Calculations on Ca3La3As2PS3 (Cm) with PET-MAD-S 1.6 (machine-learned potential) yield a mean atomic volume of 26.5 A^3/atom. With optB88-vdW, we obtain for ZnSnGePAs (P1) ((001) biaxial strain, ε_∥ = +2%, ε_⊥ = 0) a density of states within about 0.2 eV of the Fermi energy of 0.038 states/eV per atom. Calculations on AlB2-type tantalum diboride with SevenNet-0 (machine-learned potential) yield a single-crystal elastic constant C44 of 68.21 GPa, a Poisson's ratio ν_H in the Hill approximation of 0.357, a longitudinal sound speed in the polycrystalline material of 5.989 km s⁻¹, a transverse acoustic velocity v_T in polycrystalline form of 2.824 km s⁻¹ and a Θ_D (elastic) of 450.6 K. In experiments on it, the Debye temperature is 545 K. Calculations on V6MnCo (Cmmm) (Cmmm configuration) with HISS yield a computed energy gap of 0.00 eV. Calculations on Co2FeNiS6 (R3) (uniaxial [0001] strain of +1.5%) with SevenNet-l3i5 (machine-learned potential) yield a strain energy of 0.365 meV/atom and a uniaxial stress (+ tensile, − compressive) of 0.583 GPa. Calculations on Hg2Zn3Se3Te2 (R3m) with DFT (r2SCAN) yield a mean atomic volume of 27.7 A^3/atom. With rVV10, we obtain for In5AlP4As2 (P3m1) a formation energy per atom of -0.26 eV per atom. With DFT (PBEsol), we obtain for Fe13Ni (Amm2) ((100) in-plane biaxial strain of -1.5%) (remark: doubtful) a lattice constant a of 3.903 Å, a lattice constant b of 2.384 Å, a lattice constant c of 29.30 Å, a crystal density of 9.557 g/cm3, a mean nearest-neighbor separation of 2.383 Å and a minimum first-shell distance around Fe of 2.376 Å. With DFT (r2SCAN), we obtain for CoAl6 (R-3m) (spins alternating (0001) planes) (remark: doubtful: it includes the strain energy of another functional's geometry) an energy relative to the ferromagnetically initialized state of 17.38 meV per Co atom. With DFT (PBEsol), we obtain for Rb3NaAu2Sb2 (Pm) a lowest zone-centre optic mode frequency (negative when imaginary) of 29.73 1/cm. Calculations on Mo4Co3Ir3 (P3m1) with MACE-MPA-0 (machine-learned potential) (remark: without LO-TO splitting) yield a highest Γ-point phonon frequency of 233 1/cm. Calculations on Ca2MgGeN (P4/mmm) with AM05 yield a density of states within about 0.2 eV of the Fermi energy of 0.475 states/eV per atom. With PET-OMat-S (machine-learned potential), we obtain for Ir2Ge3 (C2/c) a G_H of 53.63 GPa, a modulus of elasticity (Hill average) of 140.9 GPa, a Poisson's ratio ν_H in the Hill approximation of 0.314, a longitudinal sound speed in the polycrystalline material of 4.227 km s⁻¹, a transverse acoustic velocity v_T in polycrystalline form of 2.203 km s⁻¹ and a Θ_D (elastic) of 279.5 K. With DFT (PBEsol), we obtain for GdCuO2 (R-3m) a mean atomic volume of 15.7 A^3/atom. Calculations on C7H5NO5 (P-1) (-1.5% biaxial strain in the (001) plane) with rVV10 (remark: doubtful) yield a m_e* of 3.35 m0. Calculations on Hf2RhPd3 (P4mm) with DFT (PBEsol) yield a density of states within about 0.2 eV of the Fermi energy of 0.661 states/eV per atom. Calculations on Ti4GaS8 (F-43m) with DFT (PBEsol) yield a Poisson's ratio ν_H in the Hill approximation of 0.306, a longitudinal sound speed in the polycrystalline material of 5.581 km s⁻¹, a transverse acoustic velocity v_T in polycrystalline form of 2.952 km s⁻¹ and a Θ_D (elastic) of 372.6 K. Calculations on K2NiH4 (I4/mmm) (sheared by +1.5% between the [001] and [100] axes) with hybrid DFT (HSE06) yield a computed direct band gap of 3.149 eV, a strain energy of 0.099 meV/atom and a τ_shear of 0.110 GPa. Calculations on Mg6SnO8 (Fm-3m) (+1.5% biaxial strain in the (001) plane, other dimensions held) with hybrid DFT (HSE06) yield a mean nearest-neighbor separation of 2.091 Å, a minimum first-shell distance around Mg of 2.132 Å and a first-shell Mg bond distance (max.) of 2.167 Å. With r²SCAN+D3(BJ), we obtain for C6H4FNO2 (P-1) (at 1.5 GPa) a harmonic average of the effective mass of holes over crystal directions of 3.297 m0. Calculations on V4CrIr5 (P4/mmm) with DFT (r2SCAN) yield a mean atomic volume of 13.5 A^3/atom. Calculations on SrVF6 (R-3m) (spins alternating (10-11) planes) with optB88-vdW yield a maximum site-projected spin moment of 0.904 Bohr magnetons. With hybrid DFT (HSE06), we obtain for Mg2RhAu3Zn10 (Cm) (remark: doubtful: it includes the strain energy of another functional's geometry) a formation energy per atom of -0.25 eV per atom. With vdW-DF2, we obtain for ZnPd3 (P6_3/mmc) a density of states within about 0.2 eV of the Fermi energy of 0.948 states/eV per atom. Calculations on Rb2K2AuBr2Cl (P2/m) (+3.6% biaxial strain in the (001) plane) with PET-OMAD-S (machine-learned potential) yield a strain energy of 5.308 meV/atom and an average of the two in-plane principal stresses (tension taken as positive) of 0.638 GPa. With BEEF-vdW, we obtain for AuSn2 (Pbca) a density of states within about 0.4 eV of the Fermi energy of 0.382 states/eV per atom. Calculations on Cu2In3Si2 (C2/m) with PET-MAD-S 1.6 (machine-learned potential) yield a mean atomic volume of 18.7 A^3/atom. Calculations on NbPt (Pm-3m) with GAM (remark: without LO-TO splitting) yield a highest Γ-point phonon frequency of 117 1/cm. With PET-OMAD-S (machine-learned potential), we obtain for Ta4Mo3 (R3m) a lowest zone-centre optic mode frequency (negative when imaginary) of 106.1 1/cm. Calculations on ordered Zn0.5Mg0.5Se (P1) with PET-OMAD-S (machine-learned potential) yield a G_H of 18.19 GPa, a modulus of elasticity (Hill average) of 48.99 GPa, a frequency of the highest optical mode at Γ in the computed cell of 313.4 1/cm, an energy difference ΔE with respect to the Pmc21 ordered configuration of 2.834 meV/atom, a Poisson's ratio ν_H in the Hill approximation of 0.346 and a longitudinal sound speed in the polycrystalline material of 4.274 km s⁻¹. Calculations on YAg2Si2 (I4/mmm) with DFT (r2SCAN) yield a density of states within about 0.2 eV of the Fermi energy of 0.196 states/eV per atom, a G_H of 56.81 GPa, a modulus of elasticity (Hill average) of 144.7 GPa, a single-crystal elastic constant C11 of 168.0 GPa, a single-crystal elastic constant C12 of 69.58 GPa and a single-crystal elastic constant C13 of 75.52 GPa. Calculations on Sr5N2Se2 (C2/m) ((001) in-plane biaxial strain of +3%) with MACE-MPA-0 (machine-learned potential) yield a strain energy of 12.63 meV/atom and an average of the two in-plane principal stresses (tension taken as positive) of 2.400 GPa.